{"compound": "monoclinic zirconium(IV) oxide", "space_group": "P2₁/c", "system": "complex of a Cl-for-O substitution and a Hf-for-Zr substitution, charge 0, spin 1/2, on the O site with 3 Zr at a mean 2.09 Å, about C1 symmetry, nucleus: O with 4 Zr at 2.10 to 2.30 Å, 2.1 Å from the atom with the most spin", "method": "hybrid DFT (HSE06)", "isotropic ¹⁷O hyperfine coupling a [MHz]": 1.72, "axial ¹⁷O hyperfine coupling b (A∥ = a + 2b) [MHz]": -6.68, "quadrupole coupling eQVzz/h of ¹⁷O [MHz]": -0.45, "field-gradient asymmetry η": 0.38, "net spin on the atom (in its Voronoi cell) [electrons]": 0.071, "net p spin on the atom (in its PAW sphere) [electrons]": 0.015}
{"compound": "corundum (aluminum(III) oxide)", "system": "Tc-for-Al substitution, charge -1, spin 1/2, about C3 symmetry, nucleus: O with 3 Al at 1.79 to 1.92 Å and 1 Tc at 2.07 Å, 2.07 Å from the atom with the most spin, mean of 3 alike", "method": "r2SCAN on HSE06 geometries", "remark": "in a test radical the isotropic part was over 25% off the all-electron value", "isotropic ¹⁷O hyperfine coupling a [MHz]": -5.60, "axial ¹⁷O hyperfine coupling b (A∥ = a + 2b) [MHz]": -3.58}
{"compound": "ZnO (zinc monoxide)", "system": "K-for-Zn substitution, charge 0, spin 1/2, about Cs symmetry, nucleus: O with 3 Zn at 2.04 to 2.07 Å and 1 K at 2.39 Å, with the most spin", "method": "hybrid DFT (HSE06)", "isotropic ¹⁷O hyperfine coupling a [MHz]": -55.0, "axial ¹⁷O hyperfine coupling b (A∥ = a + 2b) [MHz]": -125, "quadrupole coupling eQVzz/h of ¹⁷O [MHz]": -13.1, "field-gradient asymmetry η": 0.01, "net spin on the atom (in its Voronoi cell) [electrons]": 0.840, "net s spin on the atom (in its PAW sphere) [electrons]": 0.013}
{"compound": "monoclinic hafnium(IV) oxide", "space_group": "P2₁/c", "system": "complex of a W-for-Hf substitution and a vacant O site, charge +2, spin 1, on the O site with 3 Hf at a mean 2.08 Å, about C1 symmetry, nucleus: O with 1 W at 2.00 Å and 2 Hf at 2.12 to 2.14 Å, 2.0 Å from the atom with the most spin", "method": "DD-PBE0 on HSE06 geometries", "isotropic ¹⁷O hyperfine coupling a [MHz]": -0.09, "axial ¹⁷O hyperfine coupling b (A∥ = a + 2b) [MHz]": -3.66, "net spin on the atom (in its Voronoi cell) [electrons]": 0.101}
{"compound": "ordered Hf₀.₅Zr₀.₅O₂", "space_group": "Pc", "system": "complex of a Si-for-Hf substitution and a W-for-Hf substitution, polar orthorhombic phase, Hf and Zr in alternate (001) planes, charge +1, spin 1/2, about C1 symmetry, nucleus: O with 1 W at 1.97 Å, 1 Hf at 2.18 Å and 1 Zr at 2.22 Å, 1.97 Å from the atom with the most spin", "method": "DD-PBE0 on HSE06 geometries", "isotropic ¹⁷O hyperfine coupling a [MHz]": 0.45, "axial ¹⁷O hyperfine coupling b (A∥ = a + 2b) [MHz]": -8.16, "quadrupole coupling eQVzz/h of ¹⁷O [MHz]": 3.25, "net spin on the atom (in its Voronoi cell) [electrons]": 0.058}
{"compound": "beta-gallium sesquioxide", "system": "S-for-O substitution, charge +3, spin 1/2, on the O site with 3 Ga at a mean 1.91 Å, about C1 symmetry, nucleus: O with 1 S at 1.58 Å and 1 Ga at 2.02 Å, 1.58 Å from the atom with the most spin", "method": "PBEsol on HSE06 geometries", "remark": "this charge is never the stable one", "isotropic ¹⁷O hyperfine coupling a [MHz]": -8.66, "axial ¹⁷O hyperfine coupling b (A∥ = a + 2b) [MHz]": -27.6, "quadrupole coupling eQVzz/h of ¹⁷O [MHz]": -8.59, "net spin on the atom (in its Voronoi cell) [electrons]": 0.162}
{"compound": "rutile tin(IV) oxide", "space_group": "P4₂/mnm", "system": "Tc-for-Sn substitution, charge +2, spin 1/2, about D2h symmetry, nucleus: O with 1 Tc at 1.93 Å and 2 Sn at 2.14 to 2.17 Å, 1.93 Å from the atom with the most spin, mean of 4 alike", "method": "hybrid DFT (HSE06)", "isotropic ¹⁷O hyperfine coupling a [MHz]": 0.64, "axial ¹⁷O hyperfine coupling b (A∥ = a + 2b) [MHz]": -6.67, "quadrupole coupling eQVzz/h of ¹⁷O [MHz]": 3.00, "field-gradient asymmetry η": 0.58, "net spin on the atom (in its Voronoi cell) [electrons]": 0.026, "net p spin on the atom (in its PAW sphere) [electrons]": 0.004}